Computed values

r2SCAN run on a-InGaZnO₄ at a low density of 4.75 g/cm³, In atom (bonded to 5 O; to 6 O without the defect; 2.72 Å from the defect) at an O vacancy holding one H (charge +1; as H on metal; the missing O was bonded to 2 In and 1 Ga; nearest metals Ga at 1.8 Å, In at 2.3 Å, In at 2.7 Å, Zn at 3.2 Å and In at 3.5 Å) (remark: such values missed their lab check, which had only other elements; a learned potential made the glass) finished: QCC C_Q for In-115 = 311 MHz, electric field gradient asymmetry parameter = 0.39
r2SCAN run on tetragonal (P42/nmc) HfO₂:Sr with Sr at a cation-site fraction of 6.25% and compensating V_O at an O-site fraction of 3.12%, stress-free, one quasi-random Hf30Sr2O62 cell (remark: the same calculation in r2SCAN+rVV10 missed its lab check; the tetragonal cell is distorted, and is tetragonal only on average; linear only in small fields) finished: εr^S (static, mean) = 29.9, smallest principal component of the clamped static dielectric tensor = 27.0, median principal value of the static relative permittivity tensor, constant strain = 30.1, largest principal static dielectric constant at fixed strain = 32.7
transition-state theory on HSE06-D3(BJ)//r2SCAN+rVV10 run on a-HfO₂ with an OH site density of 6.7 sites/nm², reaction Ru(tmm)(CO)3 → Ru(tmm)(CO)2* + CO (Ru(tmm)(CO)3 = tricarbonyl(trimethylenemethane)ruthenium) at a full inhibitor layer of (dimethylamino)trimethylsilane (bound by SiMe3(NMe2) + H* → SiC3H9* + C2H7N; 2.5 per nm²), 1.19 nm² cell, gas at 10 Pa (remark: not checked against measurements; a higher saddle may lie on the way; an unconfirmed saddle; one patch of a glass that a learned potential made; with estimated vibrations) finished: Ea(from adsorbed state, 250 °C) in the Arrhenius rate law = 3.08 eV, log10[k(250 °C)/s⁻¹] for the adsorbed precursor state reacting = -16.5, decadic logarithm of the reverse reaction rate constant, k in s⁻¹, at 250 °C = 6.4, lg of the reactive collision probability at the surface at 250 °C = -27.7
r2SCAN+rVV10 run on polar orthorhombic ZrO₂ (S.G. 29, Pca21), 4.69% O site vacancies, uncompensated, stress-free, Zr32O61 cell finished: mean Born dynamical charge of Zr = 5.25 e, mean Born dynamical charge of O = -2.75 e